Computed values

BaPd(010) [Cmcm] on MgCN₂(011̄2) [R3̄m] by r²SCAN+rVV10 → shortest distance across 2.91 Å, interface dipole -0.191 eV